Calculations on WMo3N2 (Cm) (-4.5% biaxial strain in the (001) plane) with PET-OMAD-S (machine-learned potential) yield a strain energy of 74.27 meV/atom and a mean in-plane stress (negative in compression) of -24.41 GPa.
Calculations on Hf2N2O (C2/c, no. 15) (-2% biaxial strain in the (001) plane) with r²SCAN yield a strain energy of 16.67 meV/atom and a mean in-plane stress (negative in compression) of -10.65 GPa.
With GGA-PBEsol, we obtain for BCo8N (P-42m, no. 111) an average volume per atom of 10 A^3/atom.
Calculations on AuS5SbSn2 (P3m1, no. 156) with GGA-PBE (remark: doubtful) yield a lattice constant c of 16.15 Å.
With GGA-PBEsol, we obtain for Al4P3Sb (P-43m, no. 215) a calculated minimum direct band gap of 0.434 eV.
With GGA-PBEsol, we obtain for In4O4SSe (Pmmm, no. 47) (+2% biaxial strain in the (001) plane) an average volume per atom of 18 A^3/atom.
Calculations on B2 YZn with WC (remark: without LO-TO splitting) yield a highest Γ-point phonon frequency of 148 cm-1.
Calculations on AlGa2O6Sc (R-3, no. 148) (R-3 order with 100% unlike pairs) with SevenNet-0 (machine-learned potential) yield an average volume per atom of 10 A^3/atom.
With GLLB-SC, we obtain for Al3As4B (Amm2, no. 38) (-1.5% biaxial strain in the (100) plane) a hole effective mass m_h* harmonically averaged over directions of 0.298 m_e.
Calculations on LuScTa2O8 (P2) with SCAN (remark: doubtful) yield a hole effective mass m_h* harmonically averaged over directions of 2.748 m_e.
Calculations on Al4CdO8Zn (F-43m, no. 216) with GGA-PBEsol yield a Hill-averaged shear modulus G_H of 81.90 GPa, a Young's modulus (Voigt–Reuss–Hill average) of 215.4 GPa, a C11 of 262.1 GPa, a C12 of 160.2 GPa and a C44 of 112.7 GPa.
Calculations on NbSi2Zr (Pmmm, no. 47) (at 7.5 GPa) with GGA-PBE yield a DOS near E_F (about ±0.2 eV) of 0.551 states/eV per atom.